Calculated properties

chalcopyrite cadmium germanium arsenide, Pb dopant on a Cd site, site fraction 1/8
functional: AM05
remark: doubtful: it includes the strain energy of another functional's geometry
substitution energy: 1.25 eV

tetragonal Co$_4$ScLa$_3$Ge$_2$Si$_2$ (I4mm)
functional: r²SCAN
formation energy: -0.60 eV per atom

monoclinic Al$_2$Ga$_4$InN$_7$ (Cm), neutral Ga antisite on the Al site (site 1 of 2), supercell size: 42 atoms, reference: pure elements
functional: r²SCAN
formation energy: 1.88 eV

Rb2ReI6 (Fm-3m), (111) surface, 6.5 Å film
functional: TASK
remark: not the ground state
net magnetic moment: 0.33 μB per atom

Mg5Zn2In (Fmmm), Sn substituting for In, 1 in 4
functional: HSE
density of states within about 0.4 eV of the Fermi level: 0.343 states/eV per atom

LaNi2In (R-3m)
functional: r²SCAN
formation energy: -0.39 eV per atom

tetragonal ZnPd$_3$Mg$_2$ (P4/mmm), (110) slab, slab thickness = 8.4 Å
functional: DFT-LDA
remark: doubtful: it includes the strain energy of another functional's geometry
surface energy: 1.52 J/m²

orthorhombic ordered AlP$_{0.2}$Sb$_{0.8}$ (Imm2)
functional: r²SCAN
computed widest gap near the Fermi level: 1.063 eV
computed gap between filled and empty levels: 1.063 eV

monoclinic Re$_3$Cl$_8$F (C2/m), middle impurity pair
functional: r2SCAN+rVV10
remark: doubtful: the cell may not be fully relaxed
shortest distance between the two F atoms: 3.755 Å

Ge9Si (I-4), neutral H interstitial, 40-atom cell, Si-rich
functional: r²SCAN
remark: doubtful
formation energy: 1.60 eV

Pd2AsTe (P21/c), Sb substituting for As, 1 in 8
functional: HSE
density of states within about 0.4 eV of the Fermi level: 0.368 states/eV per atom

NiRb$_2$S$_2$, (010)-cut slab, approximately 11 Å thick, indexed in the ordered unit cell, with Te on the outermost S sites
functional: DFT-LDA
work function: 3.85 eV